Computed values

harmonic transition-state theory on rev-vdW-DF2 predicts that the reaction AlH3(N(CH3)3)* → AlH2(N(CH3)3)* + H* on Al/Ni-terminated NiAl(110) precovered with 12.8 Al per nm² (0.94 nm² cell) (remark: this method missed its lab check on clean surfaces' barriers; may be too fast, as any rise to the separated fragments isn't counted) has a log10 of the rate constant of the forward reaction in s⁻¹ at 200 °C of 12.8, a log10 of the rate constant of the forward reaction in s⁻¹ at 300 °C of 12.9, a log10 of the rate constant of the forward reaction in s⁻¹ at 400 °C of 13.0 and a log10 of the reactive sticking coefficient at 300 °C of 0.0.

transition-state theory on optB88-vdW//r2SCAN+rVV10 gives bis(2,4-dimethylpentadienyl)ruthenium adsorbed on a full inhibitor layer of acetic acid (bound by AcOH + NH2* → C2H3O2* + NH3; 4.3 per nm²) on amorphous Si3N4 with 4.3 NH2 and 4.3 NH per nm² (1.16 nm² cell) (remark: not checked against measurements; one patch of a glass that a learned potential made; the slab has a lower form; with estimated vibrations) an Arrhenius activation energy for molecular desorption (250 °C) of 0.92 eV, a common logarithm of k_des in s⁻¹ for the molecularly adsorbed species leaving intact at 150 °C of 8.0, a common logarithm of k_des in s⁻¹ for the molecularly adsorbed species leaving intact at 250 °C of 10.1 and a common logarithm of k_des in s⁻¹ for the molecularly adsorbed species leaving intact at 350 °C of 11.5.